KCuI2 in I4/mcm, tetragonal | r²SCAN+rVV10 | static dielectric constant 7
PdSnS in P213 | r²SCAN+rVV10 | static dielectric constant 38
CsGeBrCl2 in P31 | r²SCAN+rVV10 | static dielectric constant 11
CsRb2LuF6 in P2_1, monoclinic | r²SCAN | static dielectric constant 8
CsSnF3 (cesium tin fluoride) in R3c, rhombohedral | r²SCAN | static dielectric constant 6
NaLi2(BF4)3 in Cmcm | r²SCAN | static dielectric constant 6
KZnVO4 in I-4, tetragonal | r²SCAN | static dielectric constant 7
AgC4N3 (silver tricyanomethanide) in Cmcm, orthorhombic | r²SCAN | static dielectric constant 4
LiCdVO4 in Cmcm | r²SCAN | static dielectric constant 9
BaSn(BO3)2 in R-3 | r²SCAN+rVV10 | static dielectric constant 10 [experiment: static permittivity = 8.5 (ceramic, commercial LTCC product)]
CaV2O6 (calcium metavanadate) in I4/mmm, tetragonal | r²SCAN | static dielectric constant 157 [experiment: CaV2O6 (C2/m): static permittivity = 10.2 (ceramic, microwave frequency)]
SiOS in Cmc2_1, orthorhombic | r²SCAN+rVV10 | static dielectric constant 5
Ag2SeI6 in C2/m, monoclinic | r²SCAN+rVV10 | static dielectric constant 33
SrBiO2I in Cmcm, orthorhombic | HSE06 | static dielectric constant 14
Pb(N3)Br in Pnma, orthorhombic | r²SCAN+rVV10 | static dielectric constant 32
PdPS in Pbcn | r²SCAN | static dielectric constant 13